Computed values

1. monoclinic Y2TaO5 (yttrium tantalum oxide) (space group #12): DFT (r2SCAN) magnetic moment per atom 0.00 μB/atom
2. tetragonal AcNiO2 (actinium nickel oxide) (space group #123), along: 0 0 1: DFT (r2SCAN) ideal tensile strength in the [001] direction 36.7 GPa, critical strain at the ideal tensile strength 26 %